{"compound": "low-density amorphous InGaZnO4 (4.75 g/cm³)", "system": "Zn atom (bonded to 4 O; 3.91 Å from the defect) at an O vacancy holding one H (charge -1; as H on metal; the missing O was bonded to 1 In, 1 Ga and 1 Zn; nearest metals Zn at 1.6 Å, Ga at 2.0 Å, In at 2.5 Å, Ga at 3.2 Å and Zn at 3.7 Å)", "method": "DFT (r2SCAN)", "remark": "such values missed their lab check; a learned potential made the glass; metals trap two of the electrons, and in HSE06 such forms are almost never as stable as charge +1", "QCC C_Q for Zn-67 [MHz]": 21.0, "EFG asymmetry parameter η": 0.35}